Computed values

Within HSE06+SOC, holes in the valence band of ordered Ba0.5Sr0.5SeO3 in No. 148 is found to have a Seebeck coefficient at 900 K (doping 1e+18 per cm³) of 752 μV/K, a Seebeck coefficient at 900 K (doping 1e+19 per cm³) of 554 μV/K, a Seebeck coefficient at 900 K (doping 1e+20 per cm³) of 356 μV/K and a Seebeck coefficient at 900 K (doping 1e+21 per cm³) of 164 μV/K. Within r²SCAN, Y4Ti3GeO14 in R-3m is found to have a highest phonon frequency of 808 cm-1, a mean phonon frequency of 357 cm-1, a Debye temperature of the mean phonon frequency of 684 K, a widest phonon gap of 38 cm-1, a zero point energy of 66.3 meV/atom and an isochoric specific heat at 298 K of 0.528 J/(g K). Within HSE06+SOC, holes in the valence band of ordered Cd0.75Zn0.25S in No. 215 is found to have a Seebeck coefficient at 300 K (doping 1e+18 per cm³) of 587 μV/K, a Seebeck coefficient at 300 K (doping 1e+19 per cm³) of 391 μV/K, a Seebeck coefficient at 300 K (doping 1e+20 per cm³) of 209 μV/K and a Seebeck coefficient at 300 K (doping 1e+21 per cm³) of 74 μV/K. Within r²SCAN, the B 1s core level of AlB2-type TaB2 in P6/mmm (reference: ZrB2, in space group 191) is found to have a binding energy from the Fermi level of 189.02 eV, a binding energy shift of 1.12 eV, an initial state part of the shift of 1.23 eV and a screening part of the shift of -0.11 eV.